[r²SCAN+rVV10 with HSE06 band edges] silver (110) contact on AlGaAs₂ (112) [zincblende (110)], fit 2 (remark: this method failed a lab check: a barrier's change between two metals on one substrate): n-type SBH = 0.995 eV, p-type SBH = 0.755 eV
[r²SCAN+rVV10 with HSE06 band edges] c-BN (100)/silicon (100) heterojunction: Ev(BN) - Ev(Si) = -3.19 eV, Ec(BN) - Ec(Si) = 1.49 eV
[r²SCAN+rVV10 with HSE06 band edges] P-3m1 MgI2(0001) on Fd-3m Ge(111), fit 2: Ev(MgI₂) - Ev(Ge) = -2.08 eV, Ec(MgI₂) - Ec(Ge) = 1.39 eV
[r²SCAN+rVV10] orthorhombic barium titanate (100)/rubidium fluoride (100) interface: work of interfacial separation = 1.72 J m⁻², shortest nearest-neighbour distance across the interface = 2.07 Å